Calculated properties

PBEsol+U run on B2 TiAl finished: density of states N(E) averaged over approximately EF ± 0.2 eV = 1.162 states/eV per atom, mean carrier speed at the Fermi energy = 2.718 10⁵ m/s
PET-OMAD-S (machine-learned potential) run on Sc₄In₃N₇ (space group R3̄m, no. 166), +1% biaxial strain in the (0001) plane finished: elastic strain energy = 3.050 meV per atom, avg. in-plane stress (+ = tension) = 4.078 GPa
GFN1-xTB (tight binding) run on WMo₃S₈ (space group Pmm2, no. 25), +2.4% biaxial strain in the (010) plane, other dimensions held (remark: doubtful: it relaxed to a cell whose proportions differ from the given one's by over 8%) finished: theoretical bandgap = 0.7 eV
EAM (force field) run on WMo2Al (space group Ama2), +2.4% uniaxial strain along [001] finished: elastic strain energy = 7.870 meV per atom, uniaxial stress (+ tensile, − compressive) = 6.434 GPa